r2SCAN + Landauer transport run on the N-terminated rock-salt TaN(111) / CsCl-type NiAl(110) junction, listed from the bottom up, matched at 11:8 surface cells, strained by up to 1.8%, each crystal's close-packed rows turned from the last one's by 8° (remark: this method missed its lab check on sharp joins of pure metals; an idealized interface) finished: area-normalized resistance = 4.03 fΩ m², average electron backscattering probability at the interface for incidence from the lower TaN = 87.6 %, averaged electron reflection probability from the overlying NiAl side = 79.8 %, areal Landauer conductance = 0.2079 ×10¹⁵ S/m²
DFT-r2SCAN run on Cu [Fm-3m], Sc on Cu's site at the top of the slip by 1/2[1-10] on (110) (remark: not checked against measurements; the reference site may not be converged) finished: segregation energy at the site closest to the fault plane (negative = bound) = -0.275 eV
LAK on r2SCAN geometries run on a-InGaZnO (In:Ga:Zn = 3:1:1), Zn atom (bonded to 5 O; 2.21 Å from the defect) at an O vacancy (charge +2; the missing O was bonded to 2 In and 2 Zn; nearest metals Zn at 2.2 Å, In at 2.4 Å, In at 2.5 Å, Zn at 2.7 Å and Ga at 3.4 Å) (remark: such values missed their lab check; a learned potential made the glass) finished: ⁶⁷Zn quadrupole coupling constant (C_Q) = 24.9 MHz
ωB97M-V//ωB97X-D3(BJ) run on gaseous InH(OSiMe3), name: hydrido(trimethylsiloxo)indium (remark: not checked against measurements) finished: electron affinity E(optimized neutral) − E(optimized anion) = 2.05 eV
HSE06 on r2SCAN geometries run on SiC [P6_3mc], 4H polytype, in shear on (10-10) along [-12-10], other stresses relaxed (remark: the same calculation in r2SCAN missed its lab check) finished: τ_ideal (est. at r2SCAN γ_peak) = 38.8 GPa
r2SCAN on r2SCAN+rVV10 geometries run on InGaZnO4 (amorphous, bare surface), C atom (bonded to 3 H and C; C-C 1.52 Å) of intact adsorbed AlMe2(OiPr), coverage 0.86 per nm² (remark: one small patch, and a learned potential made the glass) finished: Bader atomic charge q(C) in the electronic ground state = -0.03 e, q_Bader(C) with the core hole (hole charge included) = -1.11 e, Bader electron gain ΔN of the adsorbate in response to core ionization (overestimates the transferred charge) = 0.11
transition-state theory on ωB97M-V//r2SCAN+rVV10 run on a-HfO2 with an OH site density of 6.7 sites/nm², (cyclopentadienyl)tris(dimethylamido)hafnium adsorbed on a full inhibitor layer of trimethoxy(propyl)silane (bound by Si(nPr)(OMe)3 + H* → SiC5H13O2* + CH4O; 2.5 per nm²), less one molecule per cell,, 1.19 nm² cell (remark: not checked against measurements; one patch of a glass that a learned potential made; with estimated vibrations) finished: activation energy for molecular desorption from the Arrhenius equation at 250 °C = 1.07 eV, lg(k_des/s⁻¹), molecular desorption, T = 150 °C = 6.3, lg(k_des/s⁻¹), molecular desorption, T = 250 °C = 8.8, lg(k_des/s⁻¹), molecular desorption, T = 350 °C = 10.4
DFT-HSE06 run on W adatom on free-standing monolayer 2H-MoTe2 (remark: the same atoms are lower as another defect; not checked against measurements) finished: binding energy of the free neutral atom to the sheet (positive if bound) = 1.09 eV
r2SCAN+rVV10//rev-vdW-DF2 run on adlayer of MoCp on Mo(321), 1.67 nm² cell (remark: not checked against measurements; a forced packing, past saturation) finished: average formation energy per adsorbate at a coverage of 4.8 nm⁻², relative to bulk Mo and gas-phase CH4 and H2 = 5.50 eV
DFT-r2SCAN run on monoclinic ZrO2 [P21/c], Be on Zr's site, charge -2, atom: Zr with 7 O at 2.03 to 2.32 Å and 1 Be at 2.63 Å, 2.6 Å from the defect finished: ground-state q_Bader(Zr) = 2.63 e, defect-induced change in the Bader charge on zirconium = -0.03 e
HSE06-D3(BJ)//r2SCAN+rVV10 run on H-terminated Si(111) (one H per surface Si atom), etch step (*Si)SiHF2 + H2O(g) → *SiH + SiHF2(OH)(g) (H2O breaking the last Si-Si back bond), 1.15 nm² cell (remark: not checked against measurements) finished: reactant adsorption energy (negative if bound) = -0.21 eV, net energy change from isolated reactants to isolated products = -0.79 eV, ΔE (separated reactants → adsorbed products) = -1.01 eV, energy required to desorb the volatile reaction product = 0.21 eV
DD-PBE0 run on interstitial O in a non-crystalline In-Ga-Zn mixed oxide (In:Ga:Zn = 4:1:1 by moles of metal), at a site where it rests at charge 0 as a peroxide ion, with O bonded to In at 2.10 Å, In at 2.37 Å, and O bonded to In at 2.23 Å, In at 2.28 Å (remark: a learned potential made the glass; not checked against measurements, and a related check on crystals missed; one site in one model) finished: transition level ε(2−/0) measured down from the CBM = 1.26 eV, transition level ε(2−/0) measured from the VBM = 1.80 eV
DFT-PBEsol run on wurtzite GaN containing 4.17 at.% boron relative to total cations, (0001) film at +2% biaxial strain, one quasi-random Ga46B2N48 cell (remark: not checked against measurements) finished: a-axis length = 3.219 Å, unit-cell dimension along the c axis = 5.095 Å
r2SCAN+rVV10//rev-vdW-DF2 run on the reaction Ru(cod)(CO)3(g) + 8 NH3(g) → Ru(s) + 8 HCN(g) + 3 CO(g) + 14 H2(g), cod: 1,5-cyclooctadiene (remark: this method missed its lab check, putting depositions too far uphill) finished: ΔE_elec of reaction = 22.24 eV, reaction free energy ΔG(T = 200 °C, pi = 1 bar for each gas) = 8.29 eV, reaction free energy ΔG(T = 300 °C, pi = 1 bar for each gas) = 6.10 eV, reaction free energy ΔG(T = 400 °C, pi = 1 bar for each gas) = 3.87 eV
DFT-r2SCAN run on wurtzite ZnO [P63mc], F on O's site next to a vacancy of O, charge +1, atom: F with 4 Zn at 2.14 to 2.32 Å, part of the defect finished: ground-state q_Bader(F) = -0.80 e
rev-vdW-DF2//r2SCAN+rVV10 run on a-Al2O3 with an OH site density of 7.2 sites/nm², MoOF4 adsorbed on a full inhibitor layer of (dimethylamino)trimethylsilane (bound by SiMe3(NMe2) + H* → SiC3H9* + C2H7N; 2.7 per nm²), less one molecule per cell,, 1.11 nm² cell (remark: not checked against measurements; one patch of a glass that a learned potential made; the slab has a lower form) finished: energy change on adsorption of the intact molecule (negative if bound) = -1.22 eV
rev-vdW-DF2//r2SCAN+rVV10 run on initially bare CoSi2(111), ending in a Si-Co-Si trilayer, after adsorbing 12.8 F per nm², reaction HF(g) → F(surface) + 1/2 H2(g), 1.10 nm² cell (remark: not checked against measurements; a rebuilt layer, which a real surface needn't reach) finished: integral reaction energy at this coverage, averaged from zero coverage = -1.30 eV
CCSD(T)//PBE0-D3(BJ) run on gas-phase reaction SiH3OCH3 → SiH2OCH3 + H (remark: not checked against measurements) finished: molar enthalpy of reaction at 298 K = 387.9 kJ/mol
HSE06+rVV10 on r2SCAN+rVV10 geometries run on Ag adatom on a free-standing 1H-MoS2 monolayer with a single top-side S vacancy, biaxially stretched by 2%, where it lands from above, in a periodic sheet of 80 atoms finished: top filled electronic level, measured from the vacuum level on the side where the atom sits = -5.63 eV, ε_LUMO relative to E_vac on the atom's side = -4.74 eV
r2SCAN + spin-orbit coupling run on Zr-Bi compound ZrBi2 [Pnnm], r2SCAN structure, axes c < a < b (remark: without dispersion, so weakly bound layers or chains may lie too far apart) finished: ballistic conductance per unit area across the (001) plane = 0.0845 ×10¹⁵ S/m², ballistic conductance per unit area across the (100) plane = 0.0523 ×10¹⁵ S/m², ballistic conductance per unit area across the (010) plane = 0.0887 ×10¹⁵ S/m², ballistic conductance per unit area across the (110) plane = 0.0662 ×10¹⁵ S/m², ballistic conductance per unit area across the (101) plane = 0.0823 ×10¹⁵ S/m², ballistic conductance per unit area across the (011) plane = 0.0865 ×10¹⁵ S/m²
r2SCAN with semicore states run on a-InGaZnO (In:Ga:Zn = 10:1:1), O atom (bonded to 3 In and 1 Zn at 2.07 to 2.34 Å), defect-free, quenched sample 3 (remark: such values missed their lab check; a learned potential made the glass; the sign means little, as η is near 1) finished: ¹⁷O quadrupolar coupling constant C_Q = -1.49 MHz
HSE06-D3(BJ)//r2SCAN+rVV10 run on amorphous Ta2O5 with 4.7 OH per nm², reaction O-[C3H9Si]* + Hf(NMe2)4 → O-Hf(NMe2)3* + [C3H9Si]NMe2 (Hf(NMe2)4 = tetrakis(dimethylamido)hafnium) at a full inhibitor layer of (dimethylamino)trimethylsilane (bound by SiMe3(NMe2) + H* → SiC3H9* + C2H7N; 3.9 per nm²), 1.27 nm² cell (remark: not checked against measurements; from a constrained structure, not a true saddle; one patch of a glass that a learned potential made; the slab has a lower form) finished: apparent barrier (transition state vs. separated reactants) = 2.54 eV, activation barrier relative to the adsorbed state = 3.30 eV
transition-state theory on r2SCAN+rVV10 run on a-SiO2 with an OH site density of 4.1 sites/nm², reaction Ru(PhEt)(Et-chd) → Ru(PhEt)* + Et-chd (Ru(PhEt)(Et-chd) = (1-ethyl-1,4-cyclohexadiene)(ethylbenzene)ruthenium) at a full inhibitor layer of trimethoxy(propyl)silane (bound by Si(nPr)(OMe)3 + H* → SiC5H13O2* + CH4O; 2.8 per nm²), less one molecule per cell,, 1.45 nm² cell, gas at 10 Pa (remark: not checked against measurements; no saddle was found; one patch of a glass that a learned potential made; the products lie above the transition state; the slab has a lower form; with estimated vibrations) finished: log10(net TOF / s⁻¹) at 150 °C, without competing reactions = -28.9, log10(net TOF / s⁻¹) at 250 °C, without competing reactions = -22.6, log10(net TOF / s⁻¹) at 350 °C, without competing reactions = -18.3
DFT-PBEsol run on rutile-structured TiO2 with Sb-for-Ti and N-for-O substitutions (1 and 1, respectively, per 8-f.u. supercell), lowest arrangement found, stress-free, space group Imm2, the ideal rutile cell's axes a ≤ b, single domain at 0 K and fixed strain (remark: the same calculation in r2SCAN+rVV10 missed its lab check; functionals disagree on how polar it is; the cell is polar, so this may be a frozen ferroelectric's response; undoped rutile TiO2 comes out much too soft) finished: orientationally averaged static dielectric constant = 158, static dielectric tensor component εaa = 115, static permittivity εb = 115, static dielectric constant along c = 244
LDA on PBEsol geometries run on hafnium nitride HfN [Fm-3m], random substitution of hafnium by silicon, 12.0 per 100 lattice sites, or 24% of the Hf sites (remark: the lattice partly rebuilt itself on relaxing; not fully relaxed) finished: DOS at EF = 0.26 states/(eV atom)
DFT-HSE06 run on scandium nickel germanide Sc3Ni4Ge4 [Immm], r2SCAN structure, axes a < b < c finished: ⟨vF⟩ = 4.72 ×10⁵ m/s
r2SCAN + T-matrix and Boltzmann transport run on β-Si3N4, Li_Si, charge -3, no free-carrier scattering, averaged over directions (remark: this method missed its lab check on dopants that give free carriers; the defect's scattering is probably a little low; this method makes the pure crystal's conductivity far too high) finished: κL at room temperature with 1 × 10¹⁷ defects/cm³ = 205 W/m-K, κL at room temperature with 1 × 10¹⁸ defects/cm³ = 202 W/m-K, phononic thermal conductivity at room temperature with 1 × 10¹⁹ defects per cubic centimetre = 179 W/m-K, κL at room temperature with 1 × 10²⁰ defects/cm³ = 106 W/m-K, κ_lat(300 K) at a defect concentration of 1×10²¹ cm⁻³ = 41.6 W/m-K
ωB97M(2)//PBE0-D3(BJ) run on gas-phase reaction Si(iBu)Cl3 → SiCl3 + iBu finished: bond dissociation enthalpy at 298 K = 389.2 kJ/mol
HISS run on nitrogen-on-oxygen substitutional defect in amorphous indium-gallium-zinc oxide (In:Ga:Zn molar ratio of 2:1:3) (remark: a learned potential made the glass; not checked against measurements, and a related check on crystals missed; a single hole may be bound too weakly) finished: standard deviation of the ε(+1/0) transition level across defect sites = 0.34 eV, standard deviation of the ε(0/-1) transition level across defect sites = 0.50 eV, site-to-site spread (1σ) in the (+1/0) defect level position above Ev = 0.33 eV, site-to-site spread (1σ) in the (0/-1) defect level position above Ev = 0.48 eV
r2SCAN+rVV10 on rescaled rev-vdW-DF2 geometries run on substitutional P at the Mo site 4.6 Å below the Si-terminated (10-11) surface of hexagonal MoSi2 (remark: the same calculation in rev-vdW-DF2 missed its lab check on pure metals) finished: substitutional incorporation energy (P source: gaseous PH3 minus 3/2 H2, Mo sink: crystalline Mo) = 4.56 eV
DFT-HSE06 run on yttrium aluminum nitride YAl3N4 [Cm], Cl_N, an ordered alloy, on the 2a site with 4 Al neighbours at a mean 2.02 Å (remark: this charge state isn't settled) finished: closest chlorine–aluminum distance, charge state +2 = 2.41 Å, Cl dopant offset from the lattice site at q = +2 = 0.03 Å
rev-vdW-DF2 run on few-layer WSe2 (N = 4) with AbA BaB AbA BaB stacking order, sites lettered from the bottom, anions in capitals (remark: not checked against measurements) finished: a (fixed at the monolayer value) = 3.299 Å, binding energy per interface between layers = 23.08 meV/Å^2, dipole potential step (upper vacuum relative to lower vacuum) = 0.0 mV, vertical electric polarisation P_2D (upwards taken as positive) = 0.000 pC/m